{"compound": "HfTiCN", "space_group": "R3m", "method": "r2SCAN meta-GGA", "density of states within about 0.4 eV of the Fermi level [states/eV per atom]": 0.288}
{"compound": "VS2", "space_group": "P-3m1", "system": "Sb substituting for S, 25% Sb", "method": "PBE+D3(BJ)", "density of states within about 0.4 eV of the Fermi level [states/eV per atom]": 0.677, "spin polarisation near the Fermi level [%]": 10.88, "net spin moment of the cell [μB]": 0.835, "largest spin moment on one atom [μB]": 0.421}
{"compound": "ordered ZrSi₀.₅Ge₀.₅", "space_group": "P2₁/m", "method": "BLYP", "density of states within about 0.4 eV of the Fermi level [states/eV per atom]": 0.337}
{"compound": "TaMo₃Se₈ (tantalum molybdenum selenide)", "system": "point defect Va(Se)⁰ (site 2 of 4) in a sheet, supercell of 36 atoms", "method": "DFT (PBEsol)", "density of states within about 0.4 eV of the Fermi level [states/eV per atom]": 0.462}
{"compound": "Ti₃NbN₄ (titanium niobium nitride)", "space_group": "R3̄m", "system": "point defect Hf(Nb), 1 out of 4", "method": "DFT-LDA", "density of states within about 0.4 eV of the Fermi level [states/eV per atom]": 0.391}
{"compound": "ordered Ge₀.₁₂₅Si₀.₈₇₅", "space_group": "R3", "method": "DFT (PBEsol)", "density of states within about 0.4 eV of the Fermi level [states/eV per atom]": 0.121}
{"compound": "Au", "space_group": "Fm3̄m", "method": "DFT (PBEsol)", "remark": "doubtful", "density of states within about 0.4 eV of the Fermi level [states/eV per atom]": 0.263}
{"compound": "WNbS₃Se", "space_group": "P3m1", "method": "PBE+D3(BJ)", "remark": "doubtful", "density of states within about 0.4 eV of the Fermi level [states/eV per atom]": 0.386}
{"compound": "NbP", "space_group": "P63/mmc", "system": "O substituting for P, 25% O", "method": "DFT (PBE)", "density of states within about 0.4 eV of the Fermi level [states/eV per atom]": 0.407}
{"compound": "Lu-Ag-Tl compound Lu₂AgTl", "space_group": "Fm3̄m", "method": "DFT-LDA", "density of states within about 0.4 eV of the Fermi level [states/eV per atom]": 0.702}
{"compound": "MoTaSe₃Te", "space_group": "P3m1", "system": "point defect P(Te), 1 out of 4", "method": "DFT-LDA", "density of states within about 0.4 eV of the Fermi level [states/eV per atom]": 0.441}
{"compound": "ZrSnSe₄ (zirconium tin selenide)", "system": "two-dimensional (2D) nanosheet", "method": "r2SCAN meta-GGA", "density of states within about 0.4 eV of the Fermi level [states/eV per atom]": 0.146}
{"compound": "W-Pt-Cu-Al compound W₂PtCuAl₈", "space_group": "P4/mmm", "system": "point defect Pt(Al)⁰, supercell of 24 atoms", "method": "r2SCAN meta-GGA", "density of states within about 0.4 eV of the Fermi level [states/eV per atom]": 0.316}
{"compound": "KMo₂AgC₂ (potassium molybdenum silver carbide)", "space_group": "P6̄m2", "method": "DFT (PBE)", "density of states within about 0.4 eV of the Fermi level [states/eV per atom]": 0.692}
{"compound": "D019 Mg₀.₂₅Cd₀.₇₅", "space_group": "P6₃/mmc", "system": "point defect Ag(Cd), 1 out of 18", "method": "DFT (PBEsol)", "density of states within about 0.4 eV of the Fermi level [states/eV per atom]": 0.278}
{"compound": "Mn-Ni-In compound MnNi₂In", "space_group": "Fm3̄m", "system": "point defect Ni(Mn)⁰, supercell of 32 atoms", "method": "DFT (PBE)", "density of states within about 0.4 eV of the Fermi level [states/eV per atom]": 0.727, "spin polarisation near the Fermi level [%]": -29.56, "net spin moment of the cell [μB]": 30.91, "largest spin moment on one atom [μB]": 3.609}
{"compound": "HfMoAs₂ (hafnium molybdenum arsenide)", "space_group": "Imm2", "system": "point defect Se(As) (next to 2 Hf and 4 Mo), 1 out of 18", "method": "DFT (PBEsol)", "remark": "doubtful: the average over energy may be far from the value at the Fermi level itself, and can even change the other way", "density of states within about 0.4 eV of the Fermi level [states/eV per atom]": 0.281}
{"compound": "V-Al compound VAl", "space_group": "P6̄m2", "system": "point defect Al(V)⁰, supercell of 36 atoms", "method": "SCAN", "density of states within about 0.4 eV of the Fermi level [states/eV per atom]": 0.700}
{"compound": "Li-Ag-Sn compound Li₃Ag₃Sn₂", "space_group": "Pmm2", "system": "point defect Bi(Sn) (site 1 of 2), 1 out of 8", "method": "DFT (PBEsol)", "density of states within about 0.4 eV of the Fermi level [states/eV per atom]": 0.268}
{"compound": "Pt₃TaSSe₇", "space_group": "P3m1", "system": "point defect Va(Pt)⁰ (site 3 of 3), supercell of 36 atoms", "method": "r2SCAN+rVV10", "density of states within about 0.4 eV of the Fermi level [states/eV per atom]": 0.450}
{"compound": "orthorhombic PtSi", "space_group": "Pnma", "system": "Ag substituting for Pt, 6.25% Ag", "method": "rev-vdW-DF2", "density of states within about 0.4 eV of the Fermi level [states/eV per atom]": 0.264}
{"compound": "Mg-La-Au-Al compound MgLaAuAl", "space_group": "F4̄3m", "method": "optB88-vdW", "density of states within about 0.4 eV of the Fermi level [states/eV per atom]": 0.446}
{"compound": "NbReSi (niobium rhenium silicide)", "space_group": "P31m", "system": "point defect Va(Si)⁰ (6-fold site), supercell of 27 atoms", "method": "DFT (PBEsol)", "density of states within about 0.4 eV of the Fermi level [states/eV per atom]": 0.398}
{"compound": "ordered In₀.₅Al₀.₅P₀.₅Sb₀.₅", "space_group": "P3m1", "system": "point defect Mg(In), 25% Mg-doped", "method": "DFT (PBE)", "density of states within about 0.4 eV of the Fermi level [states/eV per atom]": 0.149}